First-principles data

MgSc2Al9 (P4/mmm) | PBEsol | density of states within about 0.4 eV of the Fermi level: 0.384 states/eV per atom
Ta4V2C3 (P3m1), Ta-site Hf (site 3 of 4), substitution level 1/16 | r²SCAN | density of states within about 0.4 eV of the Fermi level: 0.386 states/eV per atom
AuIn2Sn2Sb (R-3m), neutral vacancy on the In sublattice, supercell size: 24 atoms | PBEsol (remark: doubtful) | density of states within about 0.4 eV of the Fermi level: 0.490 states/eV per atom
ordered Hf0.75Ti0.25Se2 (P2/m), Se-site As (site 3 of 4), with 12.5% arsenic | r²SCAN+D3(BJ)-ATM | density of states within about 0.4 eV of the Fermi level: 0.241 states/eV per atom
ScPt2Zn (I4/mmm), neutral antisite Zn on the Sc sublattice, supercell size: 32 atoms | r²SCAN | density of states within about 0.4 eV of the Fermi level: 0.280 states/eV per atom
Ag3Al5 (P3m1), Al-site Zn (site 6 of 10), with 10% zinc | SCAN+rVV10 | density of states within about 0.4 eV of the Fermi level: 0.335 states/eV per atom
V3B2 (P4/mbm), vanadium-site In (6-fold site), substitution level 1/18 | PBEsol | density of states within about 0.4 eV of the Fermi level: 0.451 states/eV per atom
Ti6PdSb (Pm-3), Pd-site Ni, substitution level 1/4 | r²SCAN | density of states within about 0.4 eV of the Fermi level: 1.058 states/eV per atom
rock-salt ZrC (Fm-3m) | LDA+U+SOC | density of states within about 0.4 eV of the Fermi level: 0.157 states/eV per atom
ZrTi5C6 (C2/m), C-site N (site 1 of 2), substitution level 1/18 | HISS | density of states within about 0.4 eV of the Fermi level: 0.092 states/eV per atom
Ba8Pt5 (Amm2), neutral vacancy on the Ba sublattice (4-fold site), supercell size: 26 atoms | r²SCAN+SOC | density of states within about 0.4 eV of the Fermi level: 0.612 states/eV per atom
D024 TiPt3 (P6_3/mmc), Ti-site Sr (site 2 of 2), substitution level 1/12 | MS2 | density of states within about 0.4 eV of the Fermi level: 0.468 states/eV per atom
LaYOs4 (F-43m), neutral vacancy on the La sublattice, supercell size: 48 atoms | HSE06 | density of states within about 0.4 eV of the Fermi level: 0.811 states/eV per atom
TaIr5 (Cmmm), neutral Ir vacancy (site 2 of 3), 36-atom cell | r²SCAN+SOC | density of states within about 0.4 eV of the Fermi level: 0.684 states/eV per atom
AuTeH (P-1), neutral vacancy on the Au sublattice (2-fold site), supercell size: 36 atoms | r²SCAN+D3(BJ) | density of states within about 0.4 eV of the Fermi level: 0.130 states/eV per atom
Ag2Cu (P4/nmm) | r²SCAN+SOC | density of states within about 0.4 eV of the Fermi level: 0.277 states/eV per atom